Computed values

Task: estimate the RPBE//r2SCAN+rVV10 result for the reaction Mg(C5H5)2(g) + H* → MgC5H5* + C5H6(g) (exchange with a surface group; the molecule's C atom bonds to the surface group's H atom, and the rest of the molecule stays on the surface) at a surface P atom on H-capped GaP(001)-2×2 (one hydrogen atom per dimer, 1.18 nm² surface cell) (remark: not checked against measurements).
Answer: surface reaction barrier from the adsorbed reactant, E_act 0.53 eV, transition-state energy relative to the separated reactants 1.28 eV, reverse activation energy from the adsorbed products 0.10 eV and overall energy barrier including desorption (largest rise from any state to a later one) 1.28 eV

Task: estimate the r2SCAN on r2SCAN+rVV10 geometries result for a C atom (in C2H5; bonded to 3 H and C) of the adsorbed product of the step ZnEt* → Zn* + Et* (earlier: ZnEt2 dissociates at its bond to Et) on clean monoclinic ZrO2(-111) slab (adsorption density 0.75 nm⁻²) (remark: the product may have lower forms).
Answer: net Bader charge of the carbon atom in the ground state -0.02 e, Bader charge on core-ionised C, counting the hole's positive charge -1.08 e and gain in QTAIM electron population of the adsorbate due to the core hole (exaggerates the charge transfer) 0.20

Q: What does r2SCAN+rVV10 give for the reaction O-Ge(OMe)3* + Se(SiMe3)2 → O-Ge(OMe)2(Se(SiMe3))* + SiMe3(OMe) (ligand swap with a co-reactant; following O-H* + Ge(OMe)4 → O-Ge(OMe)3* + MeOH; the grafted Ge is bonded to one O of the surface) on α-cristobalite SiO2(101) slab with 4.9 single Si–OH groups per square nanometer of surface (periodic cell with a 1.63 nm² cross section) (remark: not checked against measurements)?
A: The E(TS) − E(adsorbed reactants) is 0.77 eV, the transition-state energy relative to the separated reactants is 0.11 eV, the reverse activation energy relative to the adsorbed products is 1.59 eV and the overall energy barrier including desorption (largest rise from any state to a subsequent one) is 0.77 eV.

Q: What does HSE06 on r2SCAN geometries give for an H atom (of a hydroxyl; nearest O at 0.975 and 2.60 Å; its O has In at 2.22 Å (which has 5 O), In at 2.30 Å (5 O), In at 2.44 Å (6 O); H at 1.70 Å) at two interstitial H from a split H2 (charge 0; as one H on metal and a hydroxyl; the metals nearest to either H are Zn at 1.7 Å, In at 2.1 Å, In at 2.6 Å, In at 2.8 Å and In at 2.9 Å) in non-crystalline In-Zn oxide of metal composition In:Zn = 2:1 (remark: such values missed their lab check, which had only other elements; a learned potential made the glass)?
A: The ²H C_Q is 0.272 MHz and the asymmetry parameter η of the electric field gradient tensor is 0.01.

Q: What does DFT-r2SCAN give for a periodically ordered alloy containing 1 Si_Ge per 16 Ge lattice sites in Ge (Fd-3m) (cell formula Ge15Si, SG R3m, charge 0, tensile axis [111], other σij = 0)?
A: The bond length d of the most stretched Ge–Ge pair at a tensile strain of 0% is 2.462 Å, the bond length d of the most stretched Ge–Ge pair at a tensile strain of 1% is 2.478 Å, the bond length d of the most stretched Ge–Ge pair at a tensile strain of 2.5% is 2.504 Å, the bond length d of the most stretched Ge–Ge pair at a tensile strain of 5% is 2.550 Å, the bond length d of the most stretched Ge–Ge pair at a tensile strain of 7.5% is 2.601 Å and the bond length d of the most stretched Ge–Ge pair at a tensile strain of 10% is 2.658 Å.

Q: What does DFT-HSE06 give for a Sc–Al defect pair (ScHf–AlZr) in ordered Hf0.5Zr0.5O2 (Pc) (polar orthorhombic phase, Hf and Zr in alternate (001) planes, charge -1, spin 1/2, about C1 symmetry, nucleus: Al with 6 O at 1.92 to 2.00 Å, part of the defect, 1.94 Å from the atom with the most spin) (remark: this charge is never the stable one; the isotropic part lacks core polarization)?
A: The aluminum-27 A-tensor principal value closest to zero is -23.4 MHz, the aluminum-27 A-tensor principal value ranked second by magnitude is -26.3 MHz and the largest-magnitude principal component of A(²⁷Al) is -26.6 MHz.

Q: What does harmonic transition-state theory on RPBE//rev-vdW-DF2 give for the reaction Rh(EtCp)(cod)* → Rh(cyclo[CH2CH2CHCHCH2CHCHCH])(EtCp)* + H* on Rh(111) precovered with 5.7 CO per nm² (1.57 nm² cell, cod: 1,5-cyclooctadiene) (remark: the barrier may be too high, as the path starts above the reactants' lowest state; may be too fast, as any rise to the separated fragments isn't counted)?
A: The log10 kf(200 °C) in s⁻¹ is 1.8, the log10 kf(300 °C) in s⁻¹ is 3.9 and the log10 kf(400 °C) in s⁻¹ is 5.3.

Task: estimate the r2SCAN molecular dynamics result for the recoil ejection of TiCl from the surface of clean TiN(100) surface after addition of 2.8 Cl/nm² (TiCl launched as a whole with 8.573 eV along the outward normal, its Ti having 5 bonds to surface N and lying 2.31 Å below the outermost atom, 0.71 nm² surface cell, T = 0 K, single trajectory).
Answer: normal component of the TiCl kinetic energy after 162.96 fs 0.42 eV

Q: What does LC-ωPBE-D3(BJ)/SMD//B3LYP-D4 give for acid attack by aqueous H3O⁺ on the silicon nitride model cluster SiF3-N(SiH3)2 with hydrolysis of its Si–N bond (with 6 extra explicit water molecules and 1 M etchant, via an associative route) (remark: this method missed its lab check; the change with temperature is unreliable; probably too high, as the hydronium must stay beside the bond; ωB97M-V's Si-N barriers are far below those from measured etch rates)?
A: The log10 of the per-bond transition state theory rate in s⁻¹ at 80 °C in 1 M etchant is 5.2 and the log10 of the per-bond transition state theory rate in s⁻¹ at 160 °C in 1 M etchant is 4.9.

Q: What does r2SCAN+rVV10 give for an Al atom (bonded to 2 C and Cl, and to O of the surface) of intact adsorbed AlMe2Cl on clean monoclinic HfO2(001) slab (adsorption density 0.95 nm⁻²) (remark: the surface is metastable, as it has a lower form; a bond of the surface opens)?
A: The distance from Al to its nearest bonded C neighbour is 1.94 Å, the max. Al-C bond distance is 1.95 Å, the length of the Al–Cl bond is 2.43 Å, the d(Al–O_surf) is 1.80 Å and the vertical distance above the highest heavy atom of the adsorbate-free surface is 1.8 Å.

Q: What does DFT-r2SCAN give for N on Si's site with added H near the interface of HfO2 on Si(001) (1.8 Å into the Si from interface 1, the upper (001) face of Si against HfO2) (remark: one site in one model; shallow levels aren't counted; includes a wider rearrangement of the stack; its depth differs with its charge)?
A: The most stable charge state over the full Si bandgap is 0.00 e.

Q: What does DFT-r2SCAN give for a Ga atom (bonded to 5 O; 3.83 Å from the defect) at interstitial H (charge +1; as a hydroxyl; nearest metals Ga at 2.4 Å, Ga at 2.5 Å, Ga at 2.5 Å, Ga at 2.6 Å and In at 3.2 Å) in non-crystalline In-Ga oxide of metal composition In:Ga = 1:1 (remark: not checked against measurements; a learned potential made the glass; without the cell's charged background, about 0.2 eV higher per unit of positive charge; with the core hole its sign may differ)?
A: The ΔEB(Ga 1s, initial state) with respect to the pristine-film Ga average is -0.12 eV and the initial-state Ga 1s core-level binding energy shift relative to the same atom in the defect-free structure is -0.01 eV.